| Compound | Symmetry | Functional | Energy of formation [eV/atom] |
|---|---|---|---|
| Na3Ag2AuC6 | C2/m | MACE-MPA-0 (machine-learned potential) | 0.29 |